Within HSE06 on r²SCAN geometries, an O atom (bonded to 1 In and 2 Zn at 1.91 to 1.99 Å) in amorphous In-Ga-Zn-O (In:Ga:Zn = 2:1:2) (pristine, quenched model 6) (remark: such values missed their lab check; a learned potential made the glass) is found to have a ¹⁷O C_Q of 5.48 MHz. Within DFT-r2SCAN, an In atom (bonded to 5 O; 2.57 Å from the defect) at interstitial H (charge -1; as a hydroxyl; nearest metals Ga at 2.5 Å, In at 2.6 Å, In at 2.7 Å, Ga at 2.8 Å and In at 3.5 Å) in amorphous In-Ga-O with In:Ga = 2:1 (remark: such values missed their lab check, which had only other elements; a learned potential made the glass; it may ionize in a larger cell; metals trap two of the electrons, and in HSE06 such forms are almost never as stable as charge +1) is found to have a C_Q (e²qQ/h) of ¹¹⁵In of -197 MHz and an EFG tensor asymmetry of 0.89. An O atom (bonded to 4 In; 2.91 Å from the defect) at an O vacancy holding one H (charge -1; as H on metal; the missing O was bonded to 4 In; nearest metals In at 2.0 Å, In at 2.4 Å, Zn at 2.6 Å, In at 2.8 Å and In at 2.8 Å) in amorphous In-Ga-Zn oxide (In:Ga:Zn = 10:1:1) was studied in HSE06 on r²SCAN geometries (remark: such values missed their lab check; a learned potential made the glass; it may ionize in a larger cell; metals trap two of the electrons, and in HSE06 such forms are almost never as stable as charge +1; includes a lasting rearrangement of the glass), where its ¹⁷O C_Q equals 2.32 MHz. Within PBEsol at r²SCAN's lattice, C on O's site next to Y on Hf's site in HfO2 (space group Pca21) (charge +1, at a 3-fold site of O, C1 symmetry) is found to have an average C–O bond length over 2 bonds to the defect C of 1.501 Å. Within r²SCAN+rVV10//rev-vdW-DF2, the reaction MoCl5(a) + Si(a) → MoCl4(a) + SiCl(a) on Mo/Si-terminated (110) tetragonal MoSi2 (remark: the same calculation in rev-vdW-DF2 missed its lab check) is found to have an activation energy relative to the separately adsorbed reactants of 0.79 eV. Within r²SCAN+rVV10//rev-vdW-DF2, H2 adsorbed on Mo(110) with an I precoverage of 6.2 nm⁻² (1.12 nm² surface supercell) (remark: the same calculation in rev-vdW-DF2 missed its lab check on clean surfaces) is found to have an adsorption energy E_ads (negative = bound) of -0.24 eV. Within ωB97M-V//r²SCAN+rVV10, the reaction Zr* + F* + NH3(g) → Zr(NH2)* + HF(g) at a top Zr atom (originally bonded to 6 F; already out on the surface, 6.4 Å from its lattice site) on F-terminated m-ZrO2(-111) (18.0 F nm⁻²) (1.33 nm² supercell with the surface rebuilt) (remark: not checked against measurements; includes a rearrangement of the surface; the surface has many rebuilt forms, and lower ones may exist; the surface is metastable, as it has a lower form) is found to have a reaction energy ΔE for taking up the ligand of 0.76 eV. (111) cleavage with Mn replacing Cu atoms at the fracture plane in Cu (space group Fm-3m, #225) (Γ_Mn = 9.04 nm⁻² (1 per 2 primitive 2D cells), cell charge q = 0, cleaved between atomic planes spaced by 2.06 Å) was studied in DFT-r2SCAN, where its tensile stress across the cleavage plane when rigidly opened by 2.2 Å equals 3.83 GPa. Within ωB97M-V//ωB97X-D3(BJ), the vapor-phase ligand metathesis of MoI4 with SiCl4 giving MoClI3 and SiCl3I (remark: not checked against measurements) is found to have a ΔH‡(298 K) relative to separated reactants on the triplet surface of 106.6 kJ/mol. Within DFT-HSE06, interstitial Mn diffusion in ZB GaAs (path: the lowest for long-range travel, charge +1) (remark: a rival form or path lies close; the same calculation in r2SCAN missed its lab check) is found to have a lowest eigenvalue of the saddle-point elastic dipole tensor relative to the orientation-averaged ground state (positive for lattice expansion) of -2.1 eV, an intermediate principal value of the saddle-point elastic dipole tensor relative to the orientation-averaged ground state (positive = expansive) of 1.6 eV and a highest principal value of the activation elastic dipole tensor (saddle point minus orientation-averaged ground state, positive for expansion) of 3.4 eV. The complex formed by an interstitial Li atom and Zn on a lattice site (Li(i)–Zn(Si)) in Si-I (charge 0, spin 1/2, about C1 symmetry, nucleus: Zn with 4 Si at 2.31 to 2.50 Å and 1 Li at 2.38 Å, part of the defect, 2.5 Å from the atom with the most spin) was studied in DD-PBE0 on HSE06 geometries (remark: probably depends on the cell's size), where its CQ(⁶⁷Zn) equals 26.1 MHz and its site spin magnetisation (Voronoi-cell integration) equals 0.073 electrons. Within DFT-r2SCAN, the complex formed by Y at the Al position and O at the N position (Y(Al)–O(N)) in 2H-AlN (charge state -1) is found to have a ⟨q_Bader⟩ over 2 Al atoms at 2.2 Å from the defect centre of 2.39 e, a QTAIM charge of a single Al atom 2.5 Å away from the defect centre of 1.33 e, a QTAIM charge of a single Al atom 2.6 Å away from the defect centre of 2.43 e, a QTAIM charge of a single N atom 2.6 Å away from the defect centre of -2.30 e, a ⟨q_Bader⟩ over 2 N atoms at 3.0 Å from the defect centre of -2.28 e and a ⟨q_Bader⟩ over 2 N atoms at 3.1 Å from the defect centre of -2.38 e. Within HSE06 on r²SCAN geometries, an O atom (of a hydroxyl; neighbours Ga at 1.81 Å (which has 4 O), Ga at 1.90 Å (4 O); H at 1.016 Å; 1.02 Å from the defect) at interstitial H (charge -1; as a hydroxyl; nearest metals Ga at 2.4 Å, Ga at 2.6 Å, Ga at 2.6 Å, In at 2.7 Å and In at 3.4 Å) in amorphous In-Ga-O with In:Ga = 1:1 (remark: such values missed their lab check; a learned potential made the glass; metals trap two of the electrons, and in HSE06 such forms are almost never as stable as charge +1) is found to have a ¹⁷O C_Q of 7.01 MHz and an EFG tensor asymmetry of 0.36. a shorted metal-ferroelectric-metal structure of Pca2_1 Hf0.5Zr0.5O2(001) with N-terminated TiN(111) as top and bottom electrodes (8 cation planes thick, ordered alloy, rock-salt TiN strained to fit the film, abrupt single-domain model, polarization counted from cubic fluorite, with 1 O added for each outermost cation at its top interface, polarized toward the top interface, planes counted from the interface that the polarization points away from) was studied in r²SCAN+rVV10 (remark: not checked against measurements; an electrode reconstructed), where its cation–anion polar displacement along the film normal in cation plane 2 equals 0.29 Å, its cation–anion polar displacement along the film normal in cation plane 3 equals 0.30 Å, its cation–anion polar displacement along the film normal in cation plane 4 equals 0.30 Å, its cation–anion polar displacement along the film normal in cation plane 5 equals 0.30 Å, its cation–anion polar displacement along the film normal in cation plane 6 equals 0.30 Å and its cation–anion polar displacement along the film normal in cation plane 7 equals 0.30 Å. The complex formed by F at the O position and B at the Be position (F(O)–B(Be)) in wurtzite BeO (charge -2, atom: Be with 2 O at 1.65 to 1.67 Å, 1 F at 1.73 Å and 1 B at 1.90 Å, 1.7 Å from the defect) was studied in r²SCAN ΔSCF (remark: such values missed their lab check, which had only other elements; functionals differ on Be's initial-state shifts), where its initial-state Be 1s binding-energy shift with respect to the pristine crystal equals -1.53 eV and its final-state term of the Be 1s CLS (referenced to the defect-free bulk) equals -0.50 eV. the first transition state in the aqueous cleavage of the Hf-N bond of Hf(OH)3-NH2 (a cluster model of the oxidised surface of a nitride of Hf) by H2O2 (keeping its O-O bond) (3 further explicit waters, etchant at 1 mol/L, a path on which the metal first binds the new group; at this point: Hf-O forms) was studied in B3LYP-D4/C-PCM, where its magnitude of the imaginary vibrational frequency equals 84 cm^-1, its length of the partially formed Hf-O bond equals 2.994 Å and its entering group–reaction centre–leaving group angle equals 136 degrees.